First-principles data

## monoclinic TaZr3Se7Te [Cm, no. 8], neutral native Zr interstitial, 36-atom cell, from the pure elements
r2SCAN results
remark: doubtful: it includes the strain energy of another functional's geometry
E_f: -1.8 eV

## RbScSe2O6 [P63mc], neutral O vacancy (3-fold site), 40-atom cell, from the pure elements
optPBE-vdW results
remark: doubtful: it includes the strain energy of another functional's geometry
E_f: 2.9 eV

## orthorhombic strontium hafnate [Cmcm, no. 63], Ru on the Sr site (4-fold site), 1 in 8
PBEsol+SOC results
net magnetic moment of the simulation cell (spin only): 3.978 Bohr magnetons
largest on-site spin moment: 3.086 Bohr magnetons
magnitude of the largest atomic orbital magnetic moment: 0.375 Bohr magnetons

## tetragonal Sn3RuSr [I4mm, no. 107]
PET-OMat-S (machine-learned potential) results
lowest zone-centre optic mode frequency (negative when imaginary): 58.41 1/cm

## monoclinic Ag2SiTe3 [P21/c, no. 14], (010) facet, 10.9 Å film
optB88-vdW results
computed band gap Eg: 0.9 eV

## Ti2MoPd [Fm-3m], (110) surface, 8.8 Å film
PBEsol results
vacuum work function: 4.6 eV

## trigonal Co2PbF6 [P-31m, no. 162], neutral F vacancy, 27-atom cell
BLYP results
computed HOMO-LUMO gap: 0.017 eV

## rhombohedral VBaF6 [R-3, no. 148]
r²SCAN+SOC results
magnetic moment: 0.1 μB/atom

## orthorhombic Sn5In2 [Immm, no. 71], (100) facet, 8.5 Å film
HSE12 results
computed band gap Eg: 0.0 eV

## cubic AlPtHfLi [F-43m, no. 216], neutral Li vacancy, 32-atom cell, from the pure elements
r2SCAN results
E_f: 0.9 eV

## hexagonal Al2RhZr6 [P-62m, no. 189], neutral Al vacancy, 27-atom cell
HSE06 results
average DOS within approximately ±0.4 eV of the Fermi level: 0.810 states/eV per atom

## tetragonal CaCs2Cl2I2 [I4/mmm, no. 139], (100) facet, 5.4 Å film
GAM results
IP: 5.5 eV